Calculated properties

the study of doping limits (r²SCAN+rVV10, against HSE06's band edges) run on Be2GeSiN4 in I-4 finished: n-type doping limit below the conduction-band bottom = 1.27 eV
r²SCAN+rVV10 run on Ca2Cd2Te3Se in No. 5 finished: bulk modulus = 35 GPa
r²SCAN+rVV10 run on Ba6PtTi5O18 in No. 156, (10-10)-oriented surface, atoms: as cut finished: semilocal ionisation energy = 4.23 eV, semilocal electron affinity = 1.96 eV
hybrid DFT (HSE06) run on Ag2OsBr6 in No. 148 finished: calculated least direct gap = 1.17 eV, calculated band gap with spin-orbit coupling = 1.15 eV
DFT (r2SCAN) run on Nb3S4 in No. 176, neutral sulfur monovacancy (V_S) finished: change of the net moment by a vacancy = 0.00 μB
G0W0 with the Bethe-Salpeter equation (from r²SCAN) run on Ga2GeO5 in Pnnm finished: calculated optical gap by G0W0 and the Bethe-Salpeter equation = 4.95 eV, energy of the lowest direct exciton by G0W0 and the Bethe-Salpeter equation = 4.95 eV, calculated binding energy of the exciton that the optical gap counts = 0.41 eV
r²SCAN+rVV10 run on Sr3Hf2O7 in No. 60 finished: net moment = 0.00 μB per atom
DFT (r2SCAN) run on Fe3Ni in Cmmm, (021) surface finished: work function = 4.37 eV